Calculated properties

compound  space group  case  theory  result
Ag$_{2}$CdSiTeSe$_{3}$  Cm  Ag vacancy defect (Vac$_{Ag}$), in the growth that favours it most  r2SCAN+rVV10 with HSE06 band edges  formation energy E$_{f}$ of the defect with charge 0 for a Fermi level at the top of the valence band 0.44 eV; formation energy E$_{f}$ of the defect with charge -1 for a Fermi level at the top of the valence band 0.54 eV
hexagonal gallium telluride  -  O dopant on a Te site (O$_{Te}$), in the growth that favours it most  r2SCAN+rVV10 with HSE06 band edges  formation energy E$_{f}$ of the defect with charge 0 for a Fermi level at the top of the valence band 1.41 eV; formation energy E$_{f}$ of the defect with charge -1 for a Fermi level at the top of the valence band 2.47 eV; formation energy E$_{f}$ of the defect with charge -2 for a Fermi level at the top of the valence band 3.60 eV